Crystal & System & Functional & Remark & Highest occupied level of the slab's upper half (relative to vacuum) [eV] & Lowest unoccupied level of the slab's upper half (relative to vacuum) [eV] \\
\hline
rutile SnO2(110) fluorinated to 4.7 terminal and 4.7 bridging F/nm² and then modified by replacing 3.1 O/nm² at 2 F per O removed & surface unit cell of 1.29 nm² & HSE06//r2SCAN+rVV10 & a rebuilt layer, which a real surface needn't reach; sensitive to the slab's thickness & -11.78 & -8.45 \\
4H-SiC(0001), with one H on each top Si atom, after adsorbing 24.4 O per nm² & surface unit cell of 0.98 nm² & HSE06//r2SCAN+rVV10 & a rebuilt layer, which a real surface needn't reach; on the hexagonally stacked one of this polytype's two terraces; r2SCAN+rVV10 missed its lab check on level shifts & -6.17 & -2.62 \\
rearranged, initially bare β-Ga2O3(010) with 2.9 O/nm² each replaced by 2 Br & surface unit cell of 1.37 nm² & r2SCAN+rVV10 & a rebuilt layer, which a real surface needn't reach & -7.00 & -4.09 \\
F-bearing a-SiO2 in a rearranged geometry after 1:2 exchange of O for F at 2.8 O sites/nm² & surface unit cell of 1.45 nm² & HSE06//r2SCAN+rVV10 & one patch of a glass that a learned potential made & -10.37 & -1.94 \\
hydroxylated wz-ZnO(0001) with a bridging OH density of 5.6 nm⁻², after HCl adsorption to 5.5 nm⁻² & surface unit cell of 1.08 nm² & HSE06//r2SCAN+rVV10 & a rebuilt layer, which a real surface needn't reach; the polar slab has an unscreened field & -7.89 & -5.04 \\
AlN(10-10) slab, initially bare, with F surface coverage of 4.3 atoms per square nanometre & surface unit cell of 0.93 nm² & r2SCAN+rVV10 & a rebuilt layer, which a real surface needn't reach & -5.65 & -3.93 \\
hydroxylated monoclinic HfO2(001), with 7.6 bridging OH per nm², after replacing 7.6 OH per nm² by Br & 1.05 nm² cell & HSE06//r2SCAN+rVV10 & - & -7.60 & -3.33 \\
rearranged OH-terminated amorphous InGaZnO4 after adsorption of 6.9 HF/nm² & surface unit cell of 1.16 nm² & HSE06//r2SCAN+rVV10 & a rebuilt layer, which a real surface needn't reach; one patch of a glass that a learned potential made & -7.95 & -4.36 \\
initially bare α-Al2O3(0001), after adsorbing 7.3 HF per nm² & 1.37 nm² cell & r2SCAN+rVV10 & a rebuilt layer, which a real surface needn't reach & -7.90 & -1.91 \\
surface obtained by adsorbing 3.4 HBr per nm² on the bare (101) face of anatase TiO2 & surface unit cell of 1.16 nm² & HSE06//r2SCAN+rVV10 & - & -7.96 & -5.38 \\
partially Cl-substituted Si(100)-(2×1) with one OH and one H per dimer and all OH on the same side of the row, 3.4 OH nm⁻² exchanged for Cl & surface unit cell of 1.18 nm² & r2SCAN+rVV10 & this method missed its lab check on level shifts & -5.88 & -4.50 \\
initially bare Si0.5Ge0.5(100), with buckled dimers (p(2×2)), after adsorbing 8.2 F per nm² & surface unit cell of 1.23 nm² & HSE06//r2SCAN+rVV10 & a rebuilt layer, which a real surface needn't reach; one random arrangement of the alloy; r2SCAN+rVV10 missed its lab check on level shifts & -6.36 & -5.40 \\
HBr-covered MgO(100) (8.5 HBr/nm², initially bare) & surface unit cell of 1.41 nm² & r2SCAN+rVV10 & a rebuilt layer, which a real surface needn't reach & -7.82 & -2.74 \\
GaN(0001) with a mixed termination of 75% Ga–OH and 25% Ga–H2O, after Br replaces 5.7 × 10¹⁴ OH per cm² & surface unit cell of 1.05 nm² & HSE06//r2SCAN+rVV10 & a rebuilt layer, which a real surface needn't reach; the polar slab has an unscreened field; the starting surface has a lower form & -7.38 & -3.62 \\
fluorinated monoclinic ZrO2(001), with 7.5 bridging F per nm², after adsorbing 7.5 HF per nm² & surface unit cell of 1.07 nm² & HSE06//r2SCAN+rVV10 & a rebuilt layer, which a real surface needn't reach & -8.84 & -3.32 \\
β-Si3N4(10-10) slab with 1.5 HF adsorbed per nm² of its initially bare face & surface unit cell of 1.32 nm² & HSE06//r2SCAN+rVV10 & a rebuilt layer, which a real surface needn't reach & -6.04 & -2.81 \\